Compound  Space group  Case  Theory  Remark  E_form [eV]
Mg2NbRh4In intermetallic  P4/mmm  neutral vacancy on the Nb sublattice (V_Nb), 32-atom host supercell, chemical potentials taken from the elemental phases  r2SCAN  -  3.3
MnBiS2Cl  Pnma  neutral vacancy on the Cl sublattice (V_Cl), 40-atom host supercell, chemical potentials taken from the elemental phases  r2SCAN+rVV10  not the ground state; doubtful: it includes the strain energy of another functional's geometry  3.8
Ga5AlP2Sb4  P1  neutral P-on-Sb antisite (next to 4 Ga), 24-atom cell, from the pure elements  r2SCAN  -  -0.3
Nb3CrAl2C2  P3m1  neutral Al vacancy (12-fold site), 32-atom cell, from the pure elements  HSE06  doubtful: it includes the strain energy of another functional's geometry  3.6
scandium indium sulfide (Sc3InS)  Pm-3m  neutral interstitial H atom (H_i), 40-atom host supercell, chemical potentials taken from the elemental phases  MACE-MPA-0 (machine-learned potential)  -  -0.1
La2Pt2Au intermetallic  P4/mbm  neutral vacancy on the La sublattice (V_La), 30-atom host supercell, chemical potentials taken from the elemental phases  r2SCAN  -  3.9
HfMnInS3  Cmcm  neutral In vacancy, 36-atom cell, from the pure elements  r2SCAN  not the ground state  -0.4
CrPt2Al intermetallic  P4/mmm  neutral vacancy on the Al sublattice (V_Al), 32-atom host supercell, chemical potentials taken from the elemental phases  r2SCAN  -  2.7
Y2RhGa6 intermetallic  P-3  neutral Rh antisite on the Ga site (Rh_Ga), 27-atom host supercell, chemical potentials taken from the elemental phases  rMS-RPBEl  doubtful: it includes the strain energy of another functional's geometry  -0.6
RuPtAl2 intermetallic  P4/mmm  neutral Al antisite on the Ru site (Al_Ru), 32-atom host supercell, chemical potentials taken from the elemental phases  optB88-vdW  doubtful: it includes the strain energy of another functional's geometry  2.3
SrH2S2  P-3m1  neutral vacancy on the S sublattice (V_S), 45-atom host supercell, chemical potentials taken from the elemental phases  vdW-DF-C09  doubtful: it includes the strain energy of another functional's geometry  2.2
calcium lanthanum titanium oxide (CaLaTi2O6)  R32  neutral Ca antisite on the La site (Ca_La), 40-atom host supercell, chemical potentials taken from the elemental phases  LDA  doubtful: it includes the strain energy of another functional's geometry  0.6
CsAuSe2S  C2/c  neutral vacancy on the S sublattice (V_S), 30-atom host supercell, chemical potentials taken from the elemental phases  MACE-MPA-0 (machine-learned potential)  doubtful: it relaxed to a cell whose proportions differ from the given one's by over 8%  0.2
ScPbIO6  P312  neutral interstitial H atom (H_i), 27-atom host supercell, chemical potentials taken from the elemental phases  LAK  doubtful: it includes the strain energy of another functional's geometry  -0.1
Ti6PdBi intermetallic  Pm-3  neutral vacancy on the Ti sublattice (V_Ti), 32-atom host supercell, chemical potentials taken from the elemental phases  HSE06  doubtful: it includes the strain energy of another functional's geometry  2.3
Ir3Rh  P4/mmm  neutral Ir vacancy (next to 8 Ir and 4 Rh), 32-atom cell, Ir-rich  r2SCAN  -  1.6